{"formula": "As vacancy near the HfO2/Ga-terminated GaAs(001) interface", "case": "interface 1, upper (001) surface of GaAs, cation-terminated, adjoining HfO2: site 4.7 Å within GaAs, bonded to 4 Ga", "xc": "hybrid DFT (HSE06)", "remark": "one site in one model; a metastable level; the defect moves or rebonds away from this site; not converged with the cell's size; this method missed its lab check", "defect transition level (-1/-2) above EV of GaAs [eV]": 1.25, "EC − Et (-1/-2, GaAs) [eV]": -0.01, "trap energy ET − EV for the -1/-2 transition, with respect to the a-HfO2 valence band [eV]": 3.41, "E_CBM(a-HfO2) − ε(-1/-2) [eV]": 2.14, "defect transition level (-2/-3) above EV of GaAs [eV]": 0.83, "EC − Et (-2/-3, GaAs) [eV]": 0.42}
{"formula": "interstitial O near the Al2O3/Ga-terminated GaAs(001) interface", "case": "6.2 Å into the amorphous Al2O3 from interface 1, the upper cation-terminated (001) face of GaAs against Al2O3, bonded to 1 Al + 1 O at charge 0, bonded to 3 Al at charge -2", "xc": "TASK", "remark": "one site in one model; one charge is only metastable; the defect moves or rebonds away from this site; not converged with the cell's size; its depth differs with its charge; the same calculation in HSE06 missed its lab check", "defect transition level (0/-2) above EV of GaAs [eV]": -0.89}
{"formula": "interstitial H near the interface of pseudomorphic Al0.25Ga0.75As on GaAs(001)", "case": "7.0 Å into the GaAs from interface 2, bonded to 1 As + 1 Ga at charge +1, bonded to 1 Ga at charge -1", "xc": "hybrid DFT (HSE06)", "remark": "one site in one model; a metastable level; its depth differs with its charge; this method missed its lab check", "defect transition level (0/-1) above EV of GaAs [eV]": 0.37, "EC − Et (0/-1, GaAs) [eV]": 0.88, "defect transition level (0/-1) above EV of Al0.25Ga0.75As [eV]": 0.50, "EC − Et (0/-1, Al0.25Ga0.75As) [eV]": 1.07}
{"formula": "As vacancy near the pseudomorphic In0.5Ga0.5P/GaAs(001) interface", "case": "in GaAs, 7.7 Å from interface 1, bonded to 4 Ga atoms", "xc": "TASK", "remark": "one site in one model; the same calculation in HSE06 missed its lab check", "defect transition level (+1/-1) above EV of GaAs [eV]": 0.62}